At the PBE level, MgHg3S3Se in Pm, No. 6 (under biaxial strain of -2% in the (001) plane) shows a volume per atom of 26.4 Å3/atom.